compound & space group & system & theory & remark & result \\
\hline
H$_{2}$O adsorbed on the clean Al(111) surface & - & associative (non-dissociative) adsorption at 0.91 nm⁻² & RPBE & the same calculation in r2SCAN+rVV10 missed its lab check & ΔE$_{ads}$ (negative means binding) -0.10 eV \\
β-Ga$_{2}$O$_{3}$ & - & C$_{\mathrm{O}}$–C$_{\mathrm{O}}$ pair, lowest-energy configuration for each charge state & r2SCAN & the supercell may bias an open shell's anisotropy; not checked against measurements & ∂E^f/∂ε$_{biax}$, (001) plane, tensile ε > 0, q = -1, E$_{F}$ = VBM -249 meV/%; strain coefficient of the formation energy for uniaxial stress along [100], tension positive, charge state q = -1, E$_{F}$ = VBM -100 meV/% \\
hydroxylated monoclinic ZrO$_{2}$($\bar{1}$11) with 4.5 bridging OH/nm² & - & reaction O-H* + Hf(NMe2)4 → O-Hf(NMe2)3* + HNMe2 (first ligand exchange), 1.33 nm² surface cell & r2SCAN+rVV10 & - & transition-state Bader charge of the reacting H atom 0.56 e; transition-state Bader charge of the reacting Hf atom 2.60 e; transition-state Bader charge of the reacting N atom -1.21 e \\
non-crystalline SiO$_{2}$ & - & one NO molecule, site of lowest insertion energy in one supercell, nearest atom of the unperturbed glass 2.97 Å from its center, tightest contact N–O 2.87 Å & rev-vdW-DF2 on r2SCAN+rVV10 geometries & not checked against measurements; a learned potential made the glass; the search can miss sites where the gas takes an electron or reacts & binding energy of the dissolved species in the host (free gas as zero, negative if bound) -0.26 eV \\
an extra Na atom in amorphous W2N & - & relaxed from the largest voids, mean over sites & RPBE on r2SCAN geometries & not checked against measurements; a learned potential made the glass & formation energy with μ_Na = E(bulk Na) 1.09 eV \\
gas-phase reaction TaH5 + H2O → TaH4(OH) + H2 & - & - & ωB97M-V//PBE0-D3(BJ) & not checked against measurements & ΔrH(298 K) -193.1 kJ/mol; Gibbs free energy of reaction at 298 K and 1 bar -185 kJ/mol; Gibbs free energy of reaction at 500 K and 1 bar -181 kJ/mol; Gibbs free energy of reaction at 700 K and 1 bar -177 kJ/mol \\
amorphous Al$_{2}$O$_{3}$ with 7.2 OH per 100 Å² of surface & - & reaction O-H* + WF6 → O-WF5* + HF at a full inhibitor layer of acetic acid (bound by AcOH + OH* → C2H3O2* + H2O; 5.4 per nm²), less one molecule per cell,, 1.11 nm² supercell & HSE06-D3(BJ)//r2SCAN+rVV10 & not checked against measurements; one patch of a glass that a learned potential made; the reference layer relaxed to a lower form; the slab has a lower form & E$_{TS}$ − E(separated reactants) 1.28 eV; E$_{TS}$ − E$_{IS}$, with the adsorbed state as initial state (IS) 1.86 eV; inhibitor-induced shift in transition-state energy (inhibited minus uninhibited surface, each at its best site) 1.98 eV; reaction energy with the products still adsorbed, referenced to the separated reactants 0.69 eV; reaction energy between isolated reactants and isolated products 0.21 eV \\
splitting of chemisorbed CH$_{3}$CH into adsorbed CH$_{3}$C and a hydrogen adatom on Si-terminated TaSi$_{2}$(10$\bar{1}$2) & - & - & harmonic transition-state theory on RPBE//rev-vdW-DF2 & - & base-10 logarithm of the forward reaction rate constant in s⁻¹ at 200 °C 7.7; base-10 logarithm of the forward reaction rate constant in s⁻¹ at 300 °C 8.7; base-10 logarithm of the forward reaction rate constant in s⁻¹ at 400 °C 9.3; 300 °C reverse rate constant per site at unit coverages, log10(k/s⁻¹) 7.6 \\
Si–Cl bond-breaking reaction of SiCl(OH)$_{2}$-Cl with water in the aqueous phase & - & neat H₂O, associative path, 3 added explicit H₂O & ωB97M-V/SMD//B3LYP-D4 & this method missed its lab check & Gibbs free energy of association of the separated reactants into the reactant complex at 25 °C 5.7 kJ/mol; relative Gibbs energy of TS1 (Si-O formation, 25 °C, separated reactants taken as zero) 33.8 kJ/mol; Gibbs energy of the addition intermediate at 25 °C measured from the isolated reactants 18.4 kJ/mol; ΔG of the product complex vs. separated reactants (25 °C) -25.4 kJ/mol \\
dimerized Si(100)-(2×1) surface saturated with one H atom per dimer atom & - & reaction Hacac → C5H8O2* (in which the surface's Si-Si bond parts; Hacac = acetylacetone (enol)), 1.18 nm² supercell & r2SCAN+rVV10 & this method missed its lab check on barriers & E$_{TS}$ − E$_{IS}$, with the adsorbed state as initial state (IS) 1.44 eV; E$_{TS}$ − E(separated reactants) 1.06 eV \\
zincblende Ge$_{0.5}$Si$_{0.5}$ & - & W$_{\mathrm{i}}$ & r2SCAN with HSE06 band edges & a lower state may be missing & zero-phonon line (ZPL) for electron capture at q = +1 0.77 eV; reorganization energy for electron capture by the q = +1 defect 0.10 eV; mean phonon energy ħω for electron capture at q = +1 31 meV; lower bound on the HR factor for electron capture at charge +1 3.1; classical electron capture barrier for charge state +1 1.17 eV; full width at half maximum of the emission band at 300 K for electron capture at charge +1 0.18 eV \\
an isolated pair of neutral K and Kr atoms & - & lowest electronic state found, relative to the separate atoms & scalar-relativistic Hartree-Fock & not checked against measurements & E$_{int}$ at R = 0.6 Å 738.1 eV; E$_{int}$ at R = 0.7 Å 465.8 eV; E$_{int}$ at R = 0.8 Å 311.1 eV; E$_{int}$ at R = 0.9 Å 212.1 eV; E$_{int}$ at R = 1 Å 145.0 eV; E$_{int}$ at R = 1.1 Å 101.2 eV \\
β-Si3N4(0001) with 6.0 OH and 6.0 NH per nm² & - & recoil ejection of NH from the surface, kick along the outward normal to the group NH as a whole, which has 2 N-Si bonds to the surface and whose N lies 1.35 Å below the highest atom, 1.50 nm² cell at 0 K & r2SCAN molecular dynamics & not checked against measurements & estimated residual outward kinetic energy of NH after escape, for a recoil energy of 11.47 eV 0.47 eV; estimated residual outward kinetic energy of NH after escape, for a recoil energy of 11.92 eV 1.21 eV \\
bare Mo(110) surface & - & reaction MoCl5 → MoCl4* + Cl* at a full inhibitor layer of ethanethiol (bound by EtSH → C2H5S* + ½ H2; 5.9 per nm²), less one molecule per cell,, 1.54 nm² supercell & rev-vdW-DF2//r2SCAN+rVV10 & not checked against measurements; the inhibitors move aside, over an unknown barrier & reaction energy with the products still adsorbed, referenced to the separated reactants -3.47 eV \\
YAgSb2 & P4/nmm & r2SCAN structure & HSE06 & - & ballistic-limit conductance per cross-sectional area, current crossing the (001) plane 0.117 ×10¹⁵ S/m²; ballistic-limit conductance per cross-sectional area, current crossing the (100) plane 0.381 ×10¹⁵ S/m²; ballistic-limit conductance per cross-sectional area, current crossing the (110) plane 0.337 ×10¹⁵ S/m²; ballistic-limit conductance per cross-sectional area, current crossing the (101) plane 0.360 ×10¹⁵ S/m²; ballistic-limit conductance per cross-sectional area, current crossing the (111) plane 0.326 ×10¹⁵ S/m² \\
N on O's site in a stack of amorphous HfO2 and amorphous SiO2 between TiN(001) electrodes with 1.7 more O per nm² & - & 2.1 Å from the electrode surface plane at interface 2 (a-SiO$_{2}$), coordinated by 1 Si + 1 Ti, 8.6×10¹³ cm⁻² & LAK & one site in one model & Bader charge transfer from defect to electrode, in electrons gained by the electrode -0.22; Bader partial charge of N -1.73 e \\